gas-phase dissociative ionization e⁻ + GeH2MeCl → GeH2Cl + CH3⁺ + 2 e⁻ | r2SCAN-D4//ωB97X-D3(BJ) (remark: not checked against measurements) | thermochemical threshold energy at 0 K: 13.27 eV
the gas-phase dissociative ionization e⁻ + InMe(NMe2) → In(NMe2) + CH3⁺ + 2 e⁻ | B2GP-PLYP-D3(BJ)//ωB97X-D3(BJ) (remark: not checked against measurements) | thermochemical threshold energy at 0 K: 10.45 eV
dissociative attachment of a free electron to POBr (gas phase, products PBr⁻ and O) | CCSD(T)//ωB97X-D3(BJ) (remark: not checked against measurements) | thermochemical threshold energy at 0 K: 5.13 eV
gas-phase dissociative ionization e⁻ + BMe(OEt) → B(OEt)⁺ + CH3 + 2 e⁻ | PBE0-D3(BJ)//ωB97X-D3(BJ) (remark: not checked against measurements) | thermochemical threshold energy at 0 K: 11.20 eV
the gas-phase dissociative electron attachment e⁻ + GeH3(OMe) → GeH3 + OCH3⁻ | ωB97M-V//ωB97X-D3(BJ) (remark: not checked against measurements) | thermochemical threshold energy at 0 K: 2.17 eV
the gas-phase dissociative ionization e⁻ + SnMe3(SMe) → SnMe3⁺ + SMe + 2 e⁻ | B2GP-PLYP-D3(BJ)//ωB97X-D3(BJ) (remark: not checked against measurements) | thermochemical threshold energy at 0 K: 9.39 eV
the gas-phase dissociative ionization e⁻ + SeMe(SMe) → SeMe + SMe⁺ + 2 e⁻ | B2GP-PLYP-D3(BJ)//ωB97X-D3(BJ) (remark: not checked against measurements) | thermochemical threshold energy at 0 K: 11.47 eV
the gas-phase dissociative ionization e⁻ + LaCp3 → LaCp2⁺ + Cp + 2 e⁻ | ωB97M-V//ωB97X-D3(BJ) (remark: not checked against measurements) | thermochemical threshold energy at 0 K: 8.91 eV
the gas-phase dissociative electron attachment e⁻ + AlBr3(C2H4) → AlBr2(C2H4)⁻ + Br | PBE0-D3(BJ)//ωB97X-D3(BJ) (remark: not checked against measurements) | thermochemical threshold energy at 0 K: 1.47 eV
gas-phase dissociative ionization e⁻ + HfCp2F → HfCpF⁺ + Cp + 2 e⁻ | B2GP-PLYP-D3(BJ)//ωB97X-D3(BJ) (remark: not checked against measurements) | thermochemical threshold energy at 0 K: 11.11 eV
the gas-phase ion-pair formation e⁻ + SnH3I → SnH3⁺ + I⁻ + e⁻ | ωB97M-V//ωB97X-D3(BJ) (remark: not checked against measurements) | thermochemical threshold energy at 0 K: 7.33 eV
the gas-phase ion-pair formation e⁻ + SiOCl → SiO⁺ + Cl⁻ + e⁻ | ωB97M-V//ωB97X-D3(BJ) (remark: not checked against measurements) | thermochemical threshold energy at 0 K: 9.67 eV
gas-phase EI fragmentation TaO2H + e⁻ → [Ta(O)H]⁺ + O + 2e⁻ | r2SCAN-D4//ωB97X-D3(BJ) (remark: not checked against measurements; a ground state's spin is unsure) | thermochemical threshold energy at 0 K: 15.14 eV
gas-phase dissociative electron attachment e⁻ + SeH(OEt) → SeH⁻ + OEt | PBE0-D3(BJ)//ωB97X-D3(BJ) (remark: not checked against measurements; a structure keeps a stray imaginary mode) | thermochemical threshold energy at 0 K: -0.08 eV
gas-phase TaCl5⁺ production via e⁻ + TaCl5(NH3) → TaCl5⁺ + NH3 + 2e⁻ | B2GP-PLYP-D3(BJ)//ωB97X-D3(BJ) (remark: not checked against measurements) | thermochemical threshold energy at 0 K: 11.47 eV
ion-pair production in the gas phase (e + SiCl(SH) → SiCl⁺ + SH⁻ + e) | ωB97M-V//ωB97X-D3(BJ) (remark: not checked against measurements) | thermochemical threshold energy at 0 K: 8.56 eV
the gas-phase dissociative electron attachment e⁻ + MoClI → MoI + Cl⁻ | PBE0-D3(BJ)//ωB97X-D3(BJ) (remark: not checked against measurements) | thermochemical threshold energy at 0 K: 0.29 eV
the gas-phase dissociative electron attachment e⁻ + GaMe2(iPr) → GaMe2 + iPr⁻ | CCSD(T)//ωB97X-D3(BJ) (remark: not checked against measurements) | thermochemical threshold energy at 0 K: 3.15 eV
gas-phase dissociative electron attachment e⁻ + InMe2Ph → InMe2⁻ + Ph | B2GP-PLYP-D3(BJ)//ωB97X-D3(BJ) (remark: not checked against measurements) | thermochemical threshold energy at 0 K: 2.02 eV
gas-phase dissociative electron attachment e⁻ + InMe(dmp) → InMe + dmp⁻, dmp: 3-dimethylaminopropyl | ωB97M-V//ωB97X-D3(BJ) (remark: not checked against measurements) | thermochemical threshold energy at 0 K: 1.51 eV
reaction Sb(SH)2(g) + e⁻ → Sb(SH)(g) + SH⁻(g) | CCSD(T)//ωB97X-D3(BJ) (remark: not checked against measurements) | thermochemical threshold energy at 0 K: 0.13 eV
the gas-phase dissociative ionization e⁻ + Ni(CO) → Ni⁺ + CO + 2 e⁻ | PBE0-D3(BJ)//ωB97X-D3(BJ) (remark: not checked against measurements) | thermochemical threshold energy at 0 K: 9.22 eV
gas-phase dissociative ionization e⁻ + SnMe3(SMe) → SnMe2(SMe)⁺ + CH3 + 2 e⁻ | B2GP-PLYP-D3(BJ)//ωB97X-D3(BJ) (remark: not checked against measurements) | thermochemical threshold energy at 0 K: 9.10 eV
gas-phase EI fragmentation NHBr + e⁻ → [NH]⁺ + Br + 2e⁻ | B2GP-PLYP-D3(BJ)//ωB97X-D3(BJ) (remark: not checked against measurements; a ground state's spin is unsure) | thermochemical threshold energy at 0 K: 15.55 eV